r2SCAN predicts that Si-site Al next to interstitial C in 4H-SiC (charge-state-specific ground-state geometry) (remark: its two charges lie on unlike sites or axes; not checked against measurements) has a charge-state transition level (+/0) referenced to the VBM of 1.13 eV, a dε(+1/0)/dP, referenced to the VBM of 0 meV/GPa and a pressure coefficient of the (+1/0) transition level relative to the conduction band, as depth below the CBM of 3 meV/GPa. HSE06 predicts that Al-site Si next to the As vacancy in cubic AlAs (charge-state-specific ground-state geometry) (remark: not checked against measurements) has an acceptor ionization energy (0/−) of 1.59 eV, a dε(0/-1)/dP, referenced to the VBM of -19 meV/GPa and a pressure coefficient of the (0/-1) transition level relative to the conduction band, as depth below the CBM of -3 meV/GPa. r2SCAN with HSE06 band edges gives Cd on Dy's site in Dy2O3 in Ia-3 (on the 8a site with 6 O neighbours at a mean 2.28 Å) (remark: a charge may not be stable; the host's gap may be too narrow; this method missed its lab check; 4f levels left out) a charge-state transition level (−/3−) referenced to the VBM of 5.35 eV and a charge-state transition level (−/3−) under the CBM of 0.11 eV. HSE06 gives interstitial F in ferroelectric LiNbO₃ (remark: a lower state may be missing; the guest may have taken a host atom's site; the host's gap is unsure; this method missed its lab check) a charge-state transition level (+/−) referenced to the VBM of 2.62 eV and a charge-state transition level (+/−) under the CBM of 2.51 eV. r2SCAN+rVV10 on r2SCAN geometries gives In_i in amorphous La₂O₃ (averaged over the lowest-energy site in each cell) (remark: not checked against measurements; a learned potential made the glass; charge or spin leaves the guest in some cells) a charge-state transition level (+/0) referenced to the VBM of 2.94 eV. r2SCAN with HSE06 band edges predicts that Sc-site Pb in ScAl₇N₈ in Cm, No. 8 (ordered alloy) (remark: spin-orbit coupling matters here, and is left out; a charge may not be stable; the host's gap may be too narrow; this method missed its lab check) has a charge-state transition level (+/0) referenced to the VBM of 3.70 eV, a donor ionization energy (+/0) of 1.65 eV, an acceptor ionization energy (0/−) of 3.89 eV and a charge-state transition level (0/−) under the CBM of 1.45 eV. DD-r2SCAN predicts that O-site F next to the O vacancy in ZrSiO₄ in I4₁/amd, No. 141 (charge-state-specific ground-state geometry) (remark: its two charges lie on unlike sites or axes; not checked against measurements) has a charge-state transition level (+/−) referenced to the VBM of 6.27 eV, a dε(+1/-1)/dP, referenced to the VBM of 8 meV/GPa and a pressure coefficient of the (+1/-1) transition level relative to the conduction band, as depth below the CBM of 19 meV/GPa. DD-RSH-CAM gives interstitial Pt in wurtzite ZnO (remark: a lower state may be missing; spin-orbit coupling matters here, and is left out; less sure for a partly filled d or f shell; the host's gap may be too wide; this method missed its lab check) a charge-state transition level (2+/+) referenced to the VBM of 1.79 eV, a charge-state transition level (2+/+) under the CBM of 2.15 eV, a charge-state transition level (+/0) referenced to the VBM of 2.49 eV and a donor ionization energy (+/0) of 1.45 eV. HSE06 gives Sc-site vanadium in C-type Sc₂O₃ (24d Wyckoff site with 6 oxygen neighbors, average site–O distance 2.12 Å) (remark: less sure for a partly filled d or f shell; the host's gap may be too narrow; this method missed its lab check) a charge-state transition level (2+/+) referenced to the VBM of 1.67 eV, a charge-state transition level (2+/+) under the CBM of 4.05 eV, a charge-state transition level (+/0) referenced to the VBM of 2.61 eV, a donor ionization energy (+/0) of 3.11 eV, an acceptor ionization energy (0/−) of 4.49 eV and a charge-state transition level (0/−) under the CBM of 1.22 eV. r2SCAN with HSE06 band edges predicts that interstitial Mo in rhombohedral LaAlO3 in R-3c (remark: a lower state may be missing; the guest may have taken a host atom's site; less sure for a partly filled d or f shell; r2SCAN misplaces the host's 4f levels; an unsure finite-size correction; the host's gap may be too narrow) has a charge-state transition level (6+/5+) referenced to the VBM of 1.62 eV, a charge-state transition level (6+/5+) under the CBM of 3.69 eV, a charge-state transition level (5+/4+) referenced to the VBM of 2.21 eV, a charge-state transition level (5+/4+) under the CBM of 3.11 eV, a charge-state transition level (4+/2+) referenced to the VBM of 2.55 eV and a charge-state transition level (4+/2+) under the CBM of 2.77 eV. HSE06 predicts that O-site N next to Al-site Si in sapphire (Al₂O₃) (charge-state-specific ground-state geometry) (remark: not checked against measurements) has a charge-state transition level (+/0) referenced to the VBM of 2.25 eV, a dε(+1/0)/dP, referenced to the VBM of -4 meV/GPa and a pressure coefficient of the (+1/0) transition level relative to the conduction band, as depth below the CBM of 55 meV/GPa. r2SCAN with HSE06 band edges gives interstitial Cr in rhombohedral YOF (remark: a lower state may be missing; less sure for a partly filled d or f shell; a charge may not be stable; an unsure finite-size correction; the carriers may be the host's own; the host's gap may be too narrow) a charge-state transition level (5+/4+) referenced to the VBM of 0.08 eV and a charge-state transition level (5+/4+) under the CBM of 6.56 eV. DD-RSH-CAM gives P on S's site in Zn4SeS3 in P-43m (an ordered alloy) (remark: not converged with the cell's size; this method missed its lab check) a charge-state transition level (+/0) referenced to the VBM of 0.75 eV and a donor ionization energy (+/0) of 2.96 eV. HSE06 gives Hf-site Lu next to Hf-site Nb in baddeleyite-type HfO₂ (charge-state-specific ground-state geometry) (remark: its two charges lie on unlike sites or axes; not checked against measurements) an acceptor ionization energy (0/−) of 4.01 eV, a dε(0/-1)/dP, referenced to the VBM of 14 meV/GPa and a pressure coefficient of the (0/-1) transition level relative to the conduction band, as depth below the CBM of -14 meV/GPa. HISS gives Ga-site Si next to the Ga vacancy in wurtzite GaN in P6₃mc, No. 186 (net magnetization 1 μB (q = -1), 0 μB (q = -2)) (remark: this method missed its lab check) a charge-state transition level (−/2−) referenced to the VBM of 2.31 eV and a charge-state transition level (−/2−) under the CBM of 1.74 eV. DD-RSH-CAM predicts that Be-site Ir in wurtzite BeO (remark: spin-orbit coupling matters here, and is left out; less sure for a partly filled d or f shell; the host's gap may be too wide) has a charge-state transition level (3+/2+) referenced to the VBM of 1.96 eV, a charge-state transition level (3+/2+) under the CBM of 9.70 eV, a charge-state transition level (2+/+) referenced to the VBM of 3.30 eV, a charge-state transition level (2+/+) under the CBM of 8.37 eV, a charge-state transition level (+/0) referenced to the VBM of 5.17 eV and a donor ionization energy (+/0) of 6.49 eV. r2SCAN with HSE06 band edges gives interstitial Ti in C-type La₂O₃ (remark: a lower state may be missing; less sure for a partly filled d or f shell; r2SCAN misplaces the host's 4f levels; the host's gap may be too narrow) a charge-state transition level (3+/2+) referenced to the VBM of 3.38 eV, a charge-state transition level (3+/2+) under the CBM of 1.54 eV, a charge-state transition level (2+/+) referenced to the VBM of 3.77 eV, a charge-state transition level (2+/+) under the CBM of 1.16 eV, a charge-state transition level (+/0) referenced to the VBM of 4.36 eV and a donor ionization energy (+/0) of 0.56 eV. r2SCAN+rVV10 on r2SCAN geometries predicts that an extra Co atom in amorphous SiO2 with one OH group to six Si (mean over cells' lowest sites) (remark: not checked against measurements; the glass is a bond-switching model; charge or spin leaves the guest in some cells; inside a band) has a charge-state transition level (3+/2+) referenced to the VBM of -1.39 eV. DD-r2SCAN gives Al-site Hf next to Al-site Zn in wurtzite AlN (charge-state-specific ground-state geometry) (remark: its two charges lie on unlike sites or axes; not checked against measurements) an acceptor ionization energy (0/−) of 5.91 eV, a dε(0/-1)/dP, referenced to the VBM of 11 meV/GPa and a pressure coefficient of the (0/-1) transition level relative to the conduction band, as depth below the CBM of 33 meV/GPa. HISS predicts that the Sn vacancy in rutile SnO₂ in P4₂/mnm, No. 136 (total magnetic moment 1 μB for q = -1 and 2 μB for q = -2, metastable configuration at q = -1) (remark: may be a broken-symmetry spin state; one charge is never the lowest (negative U); this method missed its lab check) has a charge-state transition level (−/2−) referenced to the VBM of 2.35 eV and a charge-state transition level (−/2−) under the CBM of 1.70 eV. r2SCAN gives Ga-site Sn next to a Zn-on-Ga antisite in InGaZnO₄ in P2/m, No. 10 (ordered cation arrangement, net magnetization 1 μB (q = +1), 0 μB (q = 0)) (remark: one charge would lose its carrier to a band; depends on the cell's size; this method missed its lab check) a charge-state transition level (+/0) referenced to the VBM of -0.10 eV and a donor ionization energy (+/0) of 1.89 eV. DD-RSH-CAM gives interstitial W in Mg₃CdTe₄ in P-43m, No. 215 (ordered alloy) (remark: a lower state may be missing; spin-orbit coupling matters here, and is left out; less sure for a partly filled d or f shell; this method missed its lab check) a charge-state transition level (3+/2+) referenced to the VBM of 0.98 eV and a charge-state transition level (3+/2+) under the CBM of 2.38 eV. HSE06 + a hydrogenic model with r2SCAN's band mass predicts that As-site Cd in As₂Se₃ in C2/m, No. 12 (4i Wyckoff site, 6 Se neighbours, mean distance 2.68 Å) (remark: this method missed its lab check) has an acceptor ionization energy (0/−) of 0.00 eV and a charge-state transition level (0/−) under the CBM of 1.02 eV. DD-RSH-CAM predicts that Ca-site Be in alpha-CaF₂ (remark: a charge may not be stable; the host's gap may be too wide) has a charge-state transition level (2−/3−) referenced to the VBM of 12.92 eV, a charge-state transition level (2−/3−) under the CBM of 0.42 eV, a charge-state transition level (3−/4−) referenced to the VBM of 12.95 eV and a charge-state transition level (3−/4−) under the CBM of 0.39 eV.